Calculated properties

We ran detailed balance with unit sticking on optB88-vdW//rev-vdW-DF2 on Ir(CH2CHCH2)(CO)3 adsorbed on Al/Ir-terminated IrAl(110) (remark: the same calculation in rev-vdW-DF2 missed its lab check on binding energies; some starts fell apart, so it may be short-lived) and found that its log10 of the desorption rate constant in s⁻¹ (200 °C) is -16.7, its log10 of the desorption rate constant in s⁻¹ (300 °C) is -10.3 and its log10 of the desorption rate constant in s⁻¹ (400 °C) is -5.9.